With r2SCAN, we obtain for Sc$_{3}$NbCo$_{4}$ (I4/mmm, no. 139) a small-sphere absorption in water over the 400–700 nm range of 10 μm²/μm³ and a small-sphere absorption in water over the 700–1350 nm range of 5.8 μm²/μm³.
Calculations on Tm$_{3}$Cu$_{4}$Sn$_{4}$ (C2/m, no. 12) with r2SCAN yield a mean Bader charge on thulium atoms of 1.56 e, a mean Bader charge on copper atoms of -0.38 e and a mean Bader charge on tin atoms of -0.78 e.
With r²SCAN+U+rVV10, we obtain for MgCr$_{2}$F$_{12}$ (P-1, no. 2) a Cr–F nearest-neighbor distance of 1.70 Å and a Mg–F nearest-neighbor distance of 1.97 Å.
Calculations on Rh$_{3}$Al$_{4}$ (R-3m, no. 166) with r2SCAN yield an elastic modulus c$_{11}$ of 296 GPa, an elastic modulus c$_{12}$ of 119 GPa, an elastic modulus c$_{13}$ of 112 GPa, an elastic modulus c$_{33}$ of 278 GPa, an elastic modulus c$_{44}$ of 57.0 GPa and an elastic modulus c$_{14}$ of -2.5 GPa.
With r2SCAN, we obtain for Nd$_{2}$Ru$_{3}$Ge$_{5}$ (Ibam, no. 72) an imaginary dielectric function ε$_{2}$ (interband only) at 3 eV of 14 and an imaginary dielectric function ε$_{2}$ (interband only) at 5 eV of 11.
With r²SCAN+rVV10, we obtain for C$_{2}$H$_{8}$Cl$_{2}$MnN$_{4}$O$_{2}$ (Iba2, no. 45) a calculated rate of change of the minimum vertical gap with the natural logarithm of volume of 2.34 eV, a d(log moment)/d(log volume) of 0.03 and a hydrostatic bulk modulus of 20.6 GPa.
Calculations on Mg2InBi2 (P21/m) with r²SCAN+rVV10 yield a calculated fundamental gap including spin–orbit effects of 0.00 eV.
With r²SCAN+rVV10, we obtain for Tl$_{2}$HgSnS$_{4}$ (I-42m, no. 121) a Sn–S nearest-neighbor distance of 2.42 Å, a Hg–S nearest-neighbor distance of 2.61 Å and a Tl–S nearest-neighbor distance of 3.27 Å.
Calculations on ScZr$_{3}$Sn$_{2}$C$_{2}$ (P3m1, no. 156) with r2SCAN yield an elastic modulus c$_{11}$ of 242 GPa, an elastic modulus c$_{12}$ of 71.2 GPa, an elastic modulus c$_{13}$ of 69.1 GPa, an elastic modulus c$_{33}$ of 239 GPa, an elastic modulus c$_{44}$ of 81.5 GPa and an elastic modulus c$_{14}$ of 1.6 GPa.
With r2SCAN, we obtain for SrRh$_{2}$Ga$_{9}$ (P6/mmm, no. 191) a DOS(E$_{F}$) of 0.14 per eV per atom.
Calculations on RaSrS$_{2}$ (R-3m, no. 166) with r²SCAN+rVV10 yield a m$_{h}$* (ab plane) of 1.1 m_0 and an effective hole mass along the crystallographic c axis of 1.1 m_0.
With r²SCAN+U+rVV10, we obtain for CsSrCu$_{2}$Cl$_{6}$ (P-1, no. 2) a magnitude of the Sr quadrupole coupling constant of 11.0 MHz and a highest NQR transition frequency for Sr of 1.79 MHz.
Calculations on Sc$_{3}$Rh$_{4}$Ge (P4/mmm, no. 123) with r2SCAN yield a bulk modulus K of 166 GPa.
With r2SCAN, we obtain for ZrPd$_{6}$Bi (P4/mmm, no. 123) (remark: metallic, and in good metals electrons carry most of the heat) a bulk-to-shear modulus ratio of 2.76, a longitudinal sound velocity of 4.45 km s⁻¹, a shear wave velocity of 2.20 km s⁻¹, a v$_{m}$ of 2.47 km s⁻¹, a characteristic Debye temperature Θ of 288 K and a minimum lattice thermal conductivity of 0.76 W/mK.
Calculations on Ra$_{2}$CdNpO$_{6}$ (Fm-3m, no. 225) with r2SCAN yield an electron effective mass of 31.00 m_0.
Calculations on LaAg2In3 (Immm) with r2SCAN yield an imaginary dielectric function ε$_{2}$ (interband only) at 0.5 eV of 83, an imaginary dielectric function ε$_{2}$ (interband only) at 0.75 eV of 59, an imaginary dielectric function ε$_{2}$ (interband only) at 1 eV of 49, an imaginary dielectric function ε$_{2}$ (interband only) at 1.25 eV of 46, an imaginary dielectric function ε$_{2}$ (interband only) at 1.5 eV of 37 and an imaginary dielectric function ε$_{2}$ (interband only) at 2 eV of 20.
With r2SCAN, we obtain for YNi4ZnSn2 (R-3m) a Ni–Zn nearest-neighbor distance of 2.38 Å, a Ni–Sn nearest-neighbor distance of 2.48 Å and an Y–Ni nearest-neighbor distance of 2.99 Å.
Calculations on LaPtSn$_{3}$ (P2$_{1}$/m, no. 11) with r2SCAN yield a lanthanum 5d density of states at the Fermi energy per eV per lanthanum atom of 0.32, a lanthanum 4f density of states at the Fermi energy per eV per lanthanum atom of 0.11, a platinum 5d density of states at the Fermi energy per eV per platinum atom of 0.18, a tin 5s density of states at the Fermi energy per eV per tin atom of 0.052 and a tin 5p density of states at the Fermi energy per eV per tin atom of 0.26.
With r²SCAN shifted to the HSE06 gap, we obtain for SrNb(BO3)2 (P-1) a refractive index n for 589 nm light polarised almost normal to the a–b plane of 1.80, an index of refraction at 589 nm along a principal axis tilted 11° from b of 2.03 and a principal refractive index at 589 nm (39° from a) of 2.26.
Calculations on C$_{13}$H$_{16}$O (Cc, no. 9) with r²SCAN + SOC yield a spin splitting of the valence band of 0.00 meV and a spin splitting Δ$_{CB}$ of 0.00 meV.
With r2SCAN, we obtain for Ba$_{3}$PbTa$_{2}$O$_{9}$ (P-3m1, no. 164) a Ta 5d electron count per atom (filled states) of 2.4, a tantalum 5d band centre (filled states only, valence band top at zero) of -4.38 eV, an O 2p electron count per atom (filled states) of 5.0 and an oxygen 2p band centre (filled states only, valence band top at zero) of -3.00 eV.
With r2SCAN, we obtain for Sc3ZnAl3Si2 (P-62m) a mean Bader charge on scandium atoms of 1.46 e, a mean Bader charge on zinc atoms of -2.10 e, a mean Bader charge on aluminum atoms of 0.93 e and a mean Bader charge on silicon atoms of -2.54 e.
With r²SCAN+rVV10, we obtain for C22H16Cl2N6O4 (P-1) a hole effective mass along a* of 9.2 m_0 and a hole mass m$_{h}$ at 5° off the b-axis of 29 m_0.
With r2SCAN, we obtain for Y$_{2}$NiPdGa$_{4}$ (Amm2, no. 38) a main component V$_{zz}$ of the EFG tensor at Ni of 3.00 ×10²¹ V/m², a (V$_{xx}$ − V$_{yy}$)/V$_{zz}$ at the Ni site of 0.66, a magnitude of the Ni quadrupole coupling constant of 11.8 MHz, a highest NQR transition frequency for Ni of 6.30 MHz, a main component V$_{zz}$ of the EFG tensor at Pd of 3.98 ×10²¹ V/m² and a (V$_{xx}$ − V$_{yy}$)/V$_{zz}$ at the Pd site of 0.74.